Computed values

melt-quenched amorphous Hf<sub>19.1</sub>Zr<sub>16.9</sub>O<sub>48</sub>N<sub>16</sub> / r²SCAN+rVV10 (remark: a learned potential made the glass) / 300 K min. thermal conductivity (Cahill-Pohl) 0.94 W/mK / high-temperature amorphous limit of thermal conductivity (Cahill–Pohl) 1.1 W/mK / longitudinal speed of sound 5.07 km s⁻¹ / transverse sound velocity 2.63 km s⁻¹
melt-quenched amorphous Si-K-P-O (cation ratio Si:K:P = 50:29:21) / r²SCAN+rVV10 (remark: a learned potential made the glass) / 300 K min. thermal conductivity (Cahill-Pohl) 0.77 W/mK / high-temperature amorphous limit of thermal conductivity (Cahill–Pohl) 0.82 W/mK / longitudinal speed of sound 4.23 km s⁻¹ / transverse sound velocity 2.48 km s⁻¹
melt-quenched amorphous La-Hf-Al-O (cation ratio La:Hf:Al = 59:29:12) / r²SCAN+rVV10 (remark: a learned potential made the glass) / 300 K min. thermal conductivity (Cahill-Pohl) 0.78 W/mK / high-temperature amorphous limit of thermal conductivity (Cahill–Pohl) 0.85 W/mK / longitudinal speed of sound 4.61 km s⁻¹ / transverse sound velocity 2.37 km s⁻¹
melt-quenched amorphous Zr-Y-O (cation ratio Zr:Y = 64:36) / r²SCAN+rVV10 (remark: a learned potential made the glass) / 300 K min. thermal conductivity (Cahill-Pohl) 1.0 W/mK / high-temperature amorphous limit of thermal conductivity (Cahill–Pohl) 1.2 W/mK / longitudinal speed of sound 5.88 km s⁻¹ / transverse sound velocity 3.03 km s⁻¹
melt-quenched amorphous Al-Nb-Mg-Hf-O (cation ratio Al:Nb:Mg:Hf = 38:30:18:14) / r²SCAN+rVV10 (remark: a learned potential made the glass) / 300 K min. thermal conductivity (Cahill-Pohl) 1.1 W/mK / high-temperature amorphous limit of thermal conductivity (Cahill–Pohl) 1.2 W/mK / longitudinal speed of sound 5.73 km s⁻¹ / transverse sound velocity 3.08 km s⁻¹
melt-quenched amorphous Si-Al-P-O (cation ratio Si:Al:P = 52:28:20) / r²SCAN+rVV10 (remark: a learned potential made the glass) / 300 K min. thermal conductivity (Cahill-Pohl) 1.0 W/mK / high-temperature amorphous limit of thermal conductivity (Cahill–Pohl) 1.2 W/mK / longitudinal speed of sound 5.72 km s⁻¹ / transverse sound velocity 3.38 km s⁻¹
amorphous Si64N36 at 2.281 g/cm³ / r²SCAN+rVV10 (remark: a learned potential made the glass) / 300 K min. thermal conductivity (Cahill-Pohl) 1.2 W/mK / high-temperature amorphous limit of thermal conductivity (Cahill–Pohl) 1.5 W/mK / longitudinal speed of sound 8.06 km s⁻¹ / transverse sound velocity 4.89 km s⁻¹
melt-quenched amorphous Zr-Ta-Nb-O (cation ratio Zr:Ta:Nb = 58:30:12) / r²SCAN+rVV10 (remark: a learned potential made the glass) / 300 K min. thermal conductivity (Cahill-Pohl) 0.95 W/mK / high-temperature amorphous limit of thermal conductivity (Cahill–Pohl) 1.1 W/mK / longitudinal speed of sound 5.10 km s⁻¹ / transverse sound velocity 2.67 km s⁻¹
amorphous C59Si23N18 at 2.581 g/cm³ / r²SCAN+rVV10 (remark: a learned potential made the glass) / 300 K min. thermal conductivity (Cahill-Pohl) 1.7 W/mK / high-temperature amorphous limit of thermal conductivity (Cahill–Pohl) 2.7 W/mK / longitudinal speed of sound 10.8 km s⁻¹ / transverse sound velocity 6.28 km s⁻¹
melt-quenched amorphous germanium-arsenic-tellurium (14 at.% Ge, 8 at.% As and 78 at.% Te) / r²SCAN+rVV10 (remark: a learned potential made the glass; its conductivities tend to be high) / 300 K min. thermal conductivity (Cahill-Pohl) 0.22 W/mK / high-temperature amorphous limit of thermal conductivity (Cahill–Pohl) 0.23 W/mK / longitudinal speed of sound 2.13 km s⁻¹ / transverse sound velocity 1.13 km s⁻¹
melt-quenched amorphous arsenic-selenium (8 at.% As and 92 at.% Se) / r²SCAN+rVV10 (remark: a learned potential made the glass; its conductivities tend to be high) / 300 K min. thermal conductivity (Cahill-Pohl) 0.22 W/mK / high-temperature amorphous limit of thermal conductivity (Cahill–Pohl) 0.23 W/mK / longitudinal speed of sound 1.97 km s⁻¹ / transverse sound velocity 1.02 km s⁻¹
melt-quenched amorphous tin-germanium-antimony-tellurium (15 at.% Sn, 50 at.% Ge, 5 at.% Sb and 30 at.% Te) / r²SCAN+rVV10 (remark: a learned potential made the glass; its conductivities tend to be high) / 300 K min. thermal conductivity (Cahill-Pohl) 0.38 W/mK / high-temperature amorphous limit of thermal conductivity (Cahill–Pohl) 0.39 W/mK / longitudinal speed of sound 3.10 km s⁻¹ / transverse sound velocity 1.74 km s⁻¹
melt-quenched amorphous gallium-germanium-tellurium-selenium (27 at.% Ga, 5 at.% Ge, 47 at.% Te and 21 at.% Se) / r²SCAN+rVV10 (remark: a learned potential made the glass; its conductivities tend to be high) / 300 K min. thermal conductivity (Cahill-Pohl) 0.28 W/mK / high-temperature amorphous limit of thermal conductivity (Cahill–Pohl) 0.28 W/mK / longitudinal speed of sound 2.44 km s⁻¹ / transverse sound velocity 1.34 km s⁻¹
melt-quenched amorphous Ge-doped In<sub>2</sub>O<sub>3</sub> (13 cation % Ge) / r²SCAN+rVV10 (remark: a learned potential made the glass) / 300 K min. thermal conductivity (Cahill-Pohl) 0.88 W/mK / high-temperature amorphous limit of thermal conductivity (Cahill–Pohl) 0.97 W/mK / longitudinal speed of sound 4.93 km s⁻¹ / transverse sound velocity 2.44 km s⁻¹
amorphous Ge26Se57S17 / r²SCAN+rVV10 (remark: a learned potential made the glass; its conductivities tend to be high) / 300 K min. thermal conductivity (Cahill-Pohl) 0.26 W/mK / high-temperature amorphous limit of thermal conductivity (Cahill–Pohl) 0.26 W/mK / longitudinal speed of sound 2.18 km s⁻¹ / transverse sound velocity 1.19 km s⁻¹
melt-quenched amorphous Al-doped SiO<sub>2</sub> (23 cation % Al) / r²SCAN+rVV10 (remark: a learned potential made the glass; the cells have voids) / 300 K min. thermal conductivity (Cahill-Pohl) 1.1 W/mK / high-temperature amorphous limit of thermal conductivity (Cahill–Pohl) 1.3 W/mK / longitudinal speed of sound 6.02 km s⁻¹ / transverse sound velocity 3.59 km s⁻¹
melt-quenched amorphous Si<sub>32.7</sub>Y<sub>9.2</sub>O<sub>15.7</sub>N<sub>42.4</sub> / r²SCAN+rVV10 (remark: a learned potential made the glass) / 300 K min. thermal conductivity (Cahill-Pohl) 1.4 W/mK / high-temperature amorphous limit of thermal conductivity (Cahill–Pohl) 1.8 W/mK / longitudinal speed of sound 7.87 km s⁻¹ / transverse sound velocity 4.48 km s⁻¹
melt-quenched amorphous Ba-doped TeO<sub>2</sub> (10 cation % Ba) / r²SCAN+rVV10 (remark: a learned potential made the glass) / 300 K min. thermal conductivity (Cahill-Pohl) 0.54 W/mK / high-temperature amorphous limit of thermal conductivity (Cahill–Pohl) 0.56 W/mK / longitudinal speed of sound 3.13 km s⁻¹ / transverse sound velocity 1.71 km s⁻¹
melt-quenched amorphous Hf<sub>31.5</sub>Mg<sub>6</sub>O<sub>49.4</sub>N<sub>13.1</sub> / r²SCAN+rVV10 (remark: a learned potential made the glass) / 300 K min. thermal conductivity (Cahill-Pohl) 0.92 W/mK / high-temperature amorphous limit of thermal conductivity (Cahill–Pohl) 1.0 W/mK / longitudinal speed of sound 4.87 km s⁻¹ / transverse sound velocity 2.52 km s⁻¹
melt-quenched amorphous Sc/Ta-doped HfO<sub>2</sub> (14 cation % Sc and 10 cation % Ta) / r²SCAN+rVV10 (remark: a learned potential made the glass) / 300 K min. thermal conductivity (Cahill-Pohl) 0.94 W/mK / high-temperature amorphous limit of thermal conductivity (Cahill–Pohl) 1.0 W/mK / longitudinal speed of sound 4.88 km s⁻¹ / transverse sound velocity 2.57 km s⁻¹
melt-quenched amorphous gallium-silicon-antimony-sulfur (13 at.% Ga, 7 at.% Si, 50 at.% Sb and 30 at.% S) / r²SCAN+rVV10 (remark: a learned potential made the glass; the alloy has partly unmixed; its conductivities tend to be high) / 300 K min. thermal conductivity (Cahill-Pohl) 0.36 W/mK / high-temperature amorphous limit of thermal conductivity (Cahill–Pohl) 0.37 W/mK / longitudinal speed of sound 2.95 km s⁻¹ / transverse sound velocity 1.65 km s⁻¹
melt-quenched amorphous Si<sub>0.87</sub>N<sub>0.13</sub>:H (23 at.% H, 2.330 g/cc) / r²SCAN+rVV10 (remark: a learned potential made the glass) / 300 K min. thermal conductivity (Cahill-Pohl) 1.2 W/mK / high-temperature amorphous limit of thermal conductivity (Cahill–Pohl) 1.5 W/mK / longitudinal speed of sound 7.50 km s⁻¹ / transverse sound velocity 4.18 km s⁻¹
amorphous Sb40P9Se51 / r²SCAN+rVV10 (remark: a learned potential made the glass; its conductivities tend to be high) / 300 K min. thermal conductivity (Cahill-Pohl) 0.28 W/mK / high-temperature amorphous limit of thermal conductivity (Cahill–Pohl) 0.28 W/mK / longitudinal speed of sound 2.33 km s⁻¹ / transverse sound velocity 1.25 km s⁻¹
melt-quenched amorphous Nb-Te-O (cation ratio Nb:Te = 71:29) / r²SCAN+rVV10 (remark: a learned potential made the glass) / 300 K min. thermal conductivity (Cahill-Pohl) 0.74 W/mK / high-temperature amorphous limit of thermal conductivity (Cahill–Pohl) 0.79 W/mK / longitudinal speed of sound 4.02 km s⁻¹ / transverse sound velocity 2.33 km s⁻¹